Computed values

Within r2SCAN+rVV10, Hg3Se2S [Cmc21] is found to have an elastic constant C11 of 73.3 GPa, an elastic constant C12 of 49.9 GPa, an elastic constant C13 of 42.1 GPa, an elastic constant C22 of 71.4 GPa, an elastic constant C23 of 42.1 GPa and an elastic constant C33 of 85.2 GPa.

C13H10Br2FNO [#2] was studied in r2SCAN+rVV10, where its elastic constant C11 equals 19.5 GPa, its elastic constant C12 equals 10.5 GPa, its elastic constant C13 equals 8.2 GPa, its elastic constant C22 equals 17.0 GPa, its elastic constant C23 equals 8.9 GPa and its elastic constant C33 equals 18.6 GPa.